Computed values

a-InGaZnO (In:Ga:Zn = 1:1:4), Ga atom (bonded to 4 O; 3.86 Å from the defect) at an O vacancy (charge +2; the missing O was bonded to 1 In and 3 Zn; nearest metals Zn at 1.9 Å, Zn at 2.1 Å, In at 2.2 Å, Zn at 2.5 Å and Zn at 3.6 Å)
functional: HSE06 on r²SCAN geometries
remark: such values missed their lab check; a learned potential made the glass
gallium-71 quadrupolar coupling C_Q: -19.6 MHz

a-InGaZnO (In:Ga:Zn = 2:3:1), Ga atom (bonded to 4 O; 3.31 Å from the defect) at interstitial H (charge -1; as H on metal; nearest metals Ga at 1.6 Å, In at 2.2 Å, Ga at 3.0 Å, Zn at 3.0 Å and Ga at 3.3 Å)
functional: DFT (r2SCAN)
remark: such values missed their lab check; a learned potential made the glass; usually not the lowest form at this charge; includes a lasting rearrangement of the glass
gallium-71 quadrupolar coupling C_Q: 13.2 MHz
ηQ: 0.31

amorphous InGaZnO4 of low density (5.53 g/cm³), Ga atom (with a share of the trapped electrons; neighbours O at 1.87, 1.88 and 1.92 Å; nearest metal Ga at 2.40 Å; 4.55 Å from the defect) at an O vacancy holding one H (charge -1; as H on metal; the missing O was bonded to 1 In and 2 Ga; nearest metals Ga at 1.6 Å, In at 2.1 Å, Ga at 2.5 Å, Zn at 3.4 Å and In at 3.5 Å)
functional: HSE06 on r²SCAN geometries
remark: such values missed their lab check; a learned potential made the glass; metals trap two of the electrons, and in HSE06 such forms are almost never as stable as charge +1; includes a lasting rearrangement of the glass
gallium-71 quadrupolar coupling C_Q: -24.8 MHz
ηQ: 0.61

amorphous In-Ga-Zn oxide (In:Ga:Zn = 1:2:1), Ga atom (bonded to 4 O; 3.80 Å from the defect) at interstitial H (charge -1; as a hydroxyl; nearest metals Ga at 2.4 Å, In at 2.5 Å, Ga at 3.0 Å, In at 3.3 Å and Ga at 3.3 Å)
functional: HSE06 on r²SCAN geometries
remark: such values missed their lab check; a learned potential made the glass; metals trap two of the electrons, and in HSE06 such forms are almost never as stable as charge +1; includes a lasting rearrangement of the glass; the sign means little, as η is near 1
gallium-71 quadrupolar coupling C_Q: 17.6 MHz

amorphous In-Ga-O with In:Ga = 1:5, Ga atom (bonded to 4 O at 1.83 to 1.88 Å) (the higher in coupling of 2 such), non-defective cell, melt-quench realization 1
functional: r²SCAN with semicore states
remark: such values missed their lab check; a learned potential made the glass
gallium-71 quadrupolar coupling C_Q: 24.7 MHz

a-InGaZnO (In:Ga:Zn = 3:2:1), Ga atom (neighbours O at 1.86, 1.89, 1.91 and 2.04 Å; H at 1.81 Å; nearest metal In at 3.04 Å; 1.81 Å from the defect) at interstitial H (charge -1; as H on metal; nearest metals Ga at 1.8 Å, In at 2.0 Å, Zn at 2.4 Å, In at 2.5 Å and Ga at 2.8 Å)
functional: HSE06 on r²SCAN geometries
remark: such values missed their lab check; a learned potential made the glass; usually not the lowest form at this charge; includes a lasting rearrangement of the glass
gallium-71 quadrupolar coupling C_Q: 18.8 MHz
ηQ: 0.36

amorphous In-Ga-Zn oxide (In:Ga:Zn = 10:1:1), Ga atom (bonded to 4 O; 2.85 Å from the defect) at interstitial H (charge -1; as a hydroxyl; nearest metals In at 2.5 Å, In at 2.8 Å, In at 2.8 Å, Ga at 2.8 Å and Zn at 2.9 Å)
functional: LAK on r²SCAN geometries
remark: such values missed their lab check; a learned potential made the glass; it may ionize in a larger cell; metals trap two of the electrons, and in HSE06 such forms are almost never as stable as charge +1; includes a lasting rearrangement of the glass; the sign means little, as η is near 1
gallium-71 quadrupolar coupling C_Q: -21.7 MHz

a-InGaZnO (In:Ga:Zn = 1:3:2), Ga atom (bonded to 5 O at 1.86 to 2.07 Å), non-defective cell, melt-quench realization 2
functional: HSE06 on r²SCAN geometries
remark: such values missed their lab check; a learned potential made the glass
gallium-71 quadrupolar coupling C_Q: 12.0 MHz